Simulation summary

According to HISS, F on O's site next to a vacancy of O in monoclinic HfO2 (P21/c) (on the O site with 4 Hf neighbours at a mean 2.20 Å and the O site with 3 Hf neighbours at a mean 2.08 Å, net spin 1 μB at charge 0 and 0 μB at charge -1) (remark: such values missed their lab check) has a vertical optical transition energy for electron ionization at q = -1 of 1.23 eV.